Simulation summary

Compound, Functional, Remark, Result
amorphous Al₀.₆₂Si₀.₃₈O₀.₇₉N₀.₆, r²SCAN+rVV10, a learned potential made the glass, material density 2.960 g cm⁻³; Young's modulus (Y) 169 GPa; mean coordination of the cations 4.17; average bond distance 1.791 Å; formation energy E_f -2.23 eV/atom
"amorphous ZnO–SiO₂–SnO₂–In₂O₃ (61.1 mol% ZnO, 21.1 mol% SiO₂, 12.6 mol% SnO₂, 5.3 mol% In₂O₃)", r²SCAN+rVV10, a learned potential made the glass, material density 5.100 g cm⁻³; Young's modulus (Y) 95.5 GPa; mean coordination of the cations 4.48; average bond distance 1.950 Å; formation energy E_f -1.97 eV/atom
amorphous Ge₁₈As₂₇Te₅₅ (at.%), HSE06 hybrid DFT, a learned potential made the glass, theoretical electronic band gap ignoring tail states 1.34 eV
amorphous Ge₁₉As₄₉S₃₂ (at.%), r2SCAN meta-GGA, a learned potential made the glass, total dielectric constant (electronic + ionic) 12.9
amorphous La₀.₆₅Hf₀.₃₅O₁.₁₈N₀.₃₃, r²SCAN with HSE06's shift, a learned potential made the glass, theoretical Tauc-plot optical bandgap 3.45 eV; refractive index (633 nm) 2.242
amorphous Hf51Ba28Ti21 oxide, r2SCAN meta-GGA, a learned potential made the glass, total dielectric constant (electronic + ionic) 17.0
amorphous Al54Ba25Si16Sr5 oxynitride with 12% N, r²SCAN+rVV10, a learned potential made the glass, material density 3.730 g cm⁻³; Young's modulus (Y) 76.8 GPa; mean coordination of the cations 5.04; average bond distance 2.215 Å; formation energy E_f -2.97 eV/atom
amorphous Fe₆₁B₂₀P₁₉ (at.%), r2SCAN meta-GGA, a learned potential made the glass, material density 6.685 g cm⁻³; mean coordination number ⟨r⟩ 11.2; average bond distance 2.423 Å; formation energy E_f -0.0960 eV/atom
"amorphous SiO₂–ZnO–GeO₂ (54 mol% SiO₂, 29 mol% ZnO, 17 mol% GeO₂)", r²SCAN+rVV10, a learned potential made the glass, material density 3.186 g cm⁻³; Young's modulus (Y) 61.9 GPa; mean coordination of the cations 4.01; average bond distance 1.749 Å; formation energy E_f -2.41 eV/atom
amorphous Si₀.₆₃B₀.₃₇O₀.₇₆N₀.₇, r²SCAN+rVV10, a learned potential made the glass, material density 2.412 g cm⁻³; Young's modulus (Y) 113 GPa; mean coordination of the cations 3.59; average bond distance 1.608 Å; formation energy E_f -1.85 eV/atom
"amorphous ZrO₂–Ta₂O₅–HfO₂ (61 mol% ZrO₂, 22 mol% Ta₂O₅, 17.1 mol% HfO₂)", r2SCAN meta-GGA, a learned potential made the glass, total dielectric constant (electronic + ionic) 20.9
amorphous Ge₁₆As₁₁Se₇₃ (at.%), r²SCAN with HSE06's shift, a learned potential made the glass, refractive index (1550 nm) 2.596
amorphous Al₀.₇₉Hf₀.₂₁O₀.₆₉N₀.₆₁, r2SCAN meta-GGA, a learned potential made the glass, total dielectric constant (electronic + ionic) 12.2
"amorphous SiO₂–B₂O₃–TiO₂ (61.3 mol% SiO₂, 15.6 mol% B₂O₃, 23.1 mol% TiO₂)", r²SCAN with HSE06's shift, a learned potential made the glass, theoretical Tauc-plot optical bandgap 5.10 eV; refractive index (633 nm) 1.615
"amorphous ZnO–SnO₂–Ga₂O₃ (79.8 mol% ZnO, 13.8 mol% SnO₂, 6.4 mol% Ga₂O₃)", r²SCAN with HSE06's shift, a learned potential made the glass, refractive index (633 nm) 2.048
"amorphous HfO₂–BaO (80 mol% HfO₂, 20 mol% BaO)", r²SCAN with HSE06's shift, a learned potential made the glass, theoretical Tauc-plot optical bandgap 5.58 eV; refractive index (633 nm) 2.004
amorphous Zr₀.₉Al₀.₁O₁.₃N₀.₄₃, r2SCAN meta-GGA, a learned potential made the glass, total dielectric constant (electronic + ionic) 25.9
amorphous Ge50Se29Te21, r²SCAN with HSE06's shift, a learned potential made the glass, refractive index (1550 nm) 4.111
amorphous Zn65Sn20Ga15 oxide, r2SCAN meta-GGA, a learned potential made the glass, total dielectric constant (electronic + ionic) 13.6
"amorphous TiO₂–Ga₂O₃ (87.6 mol% TiO₂, 12.4 mol% Ga₂O₃)", r²SCAN+rVV10, a learned potential made the glass, material density 4.063 g cm⁻³; Young's modulus (Y) 114 GPa; mean coordination of the cations 5.32; average bond distance 1.926 Å; formation energy E_f -3.03 eV/atom
amorphous Si0.86Al0.14O0.261N1.113, r²SCAN with HSE06's shift, a learned potential made the glass, theoretical Tauc-plot optical bandgap 4.82 eV; refractive index (633 nm) 1.952
amorphous SnO₂-In₂O₃-ZnO (molar ratio 85.1:6.4:8.5), r2SCAN meta-GGA, a learned potential made the glass, total dielectric constant (electronic + ionic) 14.2
amorphous Se₅₀Te₃₀Ge₂₀, r²SCAN with HSE06's shift, a learned potential made the glass, refractive index (1550 nm) 3.016
amorphous Ge₅Sb₂₅Te₇₀ (at.%), r²SCAN with HSE06's shift, a learned potential made the glass, refractive index (1550 nm) 5.154